{"compound": "diffusion of the Si self-interstitial along the coincidence interface of B20 CoSi(001) with Ti-terminated TiN(111)", "system": "periodic interface cell with 6:15 surface cells, 0° between the lattices, TiN strain 1.5% × -2.4%", "method": "GGA-PBEsol", "remark": "the same calculation in r2SCAN missed its lab check; an idealized interface; not relaxed in its magnetic state; the defect's lowest form includes an antisite, and might come apart; the interface was relaxed in a higher electronic state", "segregation energy of the defect from the CoSi lattice interior (negative = trapped at the boundary) [eV]": -4.65}